Crystal & Symmetry & Method & Result \\
\hline
Rh4PdPt4 & I4/mmm & r2SCAN meta-GGA & unsigned on-site spin magnetic moment (Rh, w/ SOC) 0.95 Bohr magnetons; unsigned on-site spin magnetic moment (Pd, w/ SOC) 0.41 Bohr magnetons; unsigned on-site spin magnetic moment (Pt, w/ SOC) 0.35 Bohr magnetons; total spin magnetic moment with spin-orbit coupling 5.41 μB per formula unit \\
Li4InOsO6 & C2 & r2SCAN meta-GGA & unsigned on-site spin magnetic moment (Os, w/ SOC) 1.36 Bohr magnetons \\
Hf2Mn2Ga & P4/mbm & r2SCAN meta-GGA & unsigned on-site spin magnetic moment (Hf, w/ SOC) 0.25 Bohr magnetons; unsigned on-site spin magnetic moment (Mn, w/ SOC) 3.04 Bohr magnetons; total spin magnetic moment with spin-orbit coupling 5.19 μB per formula unit \\
VCu3Au4 & Pmma & r2SCAN meta-GGA & unsigned on-site spin magnetic moment (V, w/ SOC) 2.22 Bohr magnetons \\